| Compound | Space group | Case | Functional | 50% thermal conductivity accumulation frequency [cm^-1] | 90% thermal conductivity accumulation frequency [cm^-1] |
|---|---|---|---|---|---|
| niobium trisulfide-I | No. 2 | calculated at 600 K | r2SCAN+rVV10 | 60 | 141 |
| DyZnPO | R-3m | at 600 K | r²SCAN | 52 | 123 |
| trigonal HfVBr6 | No. 162 | calculated at 600 K | r2SCAN+U+rVV10 | 34 | 74 |
| Ba2V(BO3)2 | C2/m | at 300 K | r2SCAN+U | 58 | 216 |